Simulation summary

TiSc5As6 (C2/m, No. 12); r2SCAN; density of states N(E) averaged over approximately E_F ± 0.4 eV 0.299 states/eV per atom
ordered Ga0.75Al0.25N (R3m, No. 160), neutral V_Ga (site 2 of 3), periodic cell with 32 atoms; vdW-DF; calculated occupied-unoccupied gap 0.258 eV
BeZn2STe2 (P63mc), (10-10) surface, 6.9 Å film; r2SCAN+rVV10+SOC; EA 3.43 eV
BeAs2 (P21/c), (100) surface, 8.4 Å film; HSE06; VBM depth below vacuum 5.37 eV
Ga2Te5 (Cmc21, No. 36), sheet, layer count 1; rev-vdW-DF2; VBM depth below vacuum 5.08 eV
Cu8PdSc3 (P3m1, No. 156); N12; density of states N(E) averaged over approximately E_F ± 0.4 eV 0.644 states/eV per atom
Cd3Zn13Au2Se12Te6 (P1), close pair; PBEsol (remark: doubtful: the reference from which the result counts may be unsound); defect pairing energy (negative when pairing is favourable) -0.622 eV
Sn2Pb3Se5, (010) film, roughly 9 Å in thickness, a {100} face of the cubic parent, outermost tin substituted with zinc; r2SCAN; EA 4.05 eV
Ta3C2N (Ama2, No. 40); PET-MAD-S 1.6 (machine-learned potential); cell volume per atom 11.9 Å³ per atom
Pt4S6SeTe (P3m1, No. 156), neutral V_S (site 2 of 6), periodic cell with 36 atoms; r2SCAN+D3(BJ); avg. 1NN radial relaxation around the defect (+ outward, − inward) -0.018 Å; maximum atomic displacement in the host lattice 0.119 Å
MoK2O3S (C2/m, No. 12); HSE06; calculated width of the largest electronic gap close to E_F 4.163 eV; calculated occupied-unoccupied gap 4.163 eV
Pd7MnCa2P3 (I-4m2, No. 119), neutral P_i, relative to the pure elements, supercell of 26 atoms; PBEsol; ΔE_f 0.26 eV
CsLi2BiBr6 (R-3), Ni substituting for Li, 1 in 6; PBEsol+DMFT; largest long-lived d-shell local moment in the paramagnetic state 0.959 Bohr magnetons; max. instantaneous d moment 1.004 Bohr magnetons
orthorhombic AgCNS (Pnnm), Ti substituting for Ag, 1 in 8; r2SCAN (remark: doubtful: it includes the strain energy of another functional's geometry); substitution energy -0.51 eV
Sn2Al3PtCa3(10-10) (P-62m, No. 189), slab thickness = 18.8 Å; HISS+SOC; calculated E_gap 0.00 eV
HfWSi2C4 (P3m1), N substituting for C (next to 4 Si), 1 in 16; r2SCAN; density of states N(E) averaged over approximately E_F ± 0.4 eV 0.348 states/eV per atom
ordered Hf0.75Zr0.25S2, sheet; N12-SX; calculated width of the largest electronic gap close to E_F 2.155 eV; calculated occupied-unoccupied gap 2.155 eV
Nb5Ba2O9 (P4/mmm, No. 123), Na_Ba, 1 out of 4; HSE06 (remark: doubtful: it includes the strain energy of another functional's geometry); substitution energy 1.92 eV
Rh4ZrLa2Sb3 (P-4m2, No. 115), neutral V_Sb (4-fold site), relative to the pure elements, supercell of 30 atoms; PET-OMat-S (machine-learned potential); ΔE_f 3.71 eV
Cr2WTa (P4/mmm, No. 123), neutral N_i, periodic cell with 32 atoms; r2SCAN+rVV10; density of states N(E) averaged over approximately E_F ± 0.4 eV 0.596 states/eV per atom
V2Ta2SrO11 (Cm, No. 8), Nb_V (site 2 of 2), 1 out of 4; HSE06 (remark: doubtful: two programs disagree under PBEsol); substitution energy -0.48 eV
Nb5Se4 (I4/m, No. 87), Ta_Nb (12-fold site), 1 out of 15; r2SCAN; substitution energy 0.27 eV
ferroelectric LiTaO3 (R3c), Fe substituting for Li, 1 in 8; HSE06 (remark: doubtful: the moment doesn't fit the electron count, so bands are partly filled on this k-mesh); calculated width of the largest electronic gap close to E_F 2.959 eV; calculated occupied-unoccupied gap 0.000 eV; total magnetic moment per cell 3.5 Bohr magnetons; largest on-site spin moment 3.582 Bohr magnetons; vs experiment: undoped LiTaO3 (R3c): band gap = 4.8 eV
CoZrSi(001) (Pnma, No. 62), slab thickness = 17.6 Å; r2SCAN; density of states N(E) averaged over approximately E_F ± 0.2 eV 0.752 states/eV per atom
RhLiNa2H6 (Fm-3m, No. 225); PET-OMAD-S (machine-learned potential); cell volume per atom 9.4 Å³ per atom
Sn2InZr(110) (P4/mmm, No. 123), slab thickness = 10.9 Å; r2SCAN; mean distance to the closest neighbouring atom 3.001 Å; height difference between the highest and lowest nuclei in the film 8.727 Å; minimum distance between any two atoms 2.853 Å
Co3ReCu2Si3 (Amm2, No. 38); SCAN+rVV10 (remark: doubtful: it includes the strain energy of another functional's geometry); ΔE_f -0.22 eV per atom
Zr2Sn2S3Se5 (P3m1), Te substituting for Se (site 2 of 5), 1 in 20; r2SCAN+rVV10; a 3.763 Å; average bond length at the dopant site (3 nearest neighbors) 2.891 Å; volumetric strain based on volume per atom 0.968 %
Au2Sr2Ge3 (P21/m, No. 11), neutral V_Ge (3-fold site), relative to the pure elements, supercell of 28 atoms; MACE-MPA-0 (machine-learned potential); ΔE_f 0.58 eV
TlCl2Br (Cm, No. 8); GLLB-SC (remark: doubtful); harmonic mean of the directional hole effective masses 2.230 m0
TaHfSi, (001) film, ≈7-Å-thick layer with the outermost Hf substituted by Ti, indices in the ordered crystal's lattice basis; PBEsol; density of states N(E) averaged over approximately E_F ± 0.2 eV 0.714 states/eV per atom
CdCaI4 (C2/m, No. 12), Se_I (next to 1 Ca and 2 Cd), 1 out of 24; rVV10; total magnetic moment per cell 1 Bohr magnetons; largest on-site spin moment 0.466 Bohr magnetons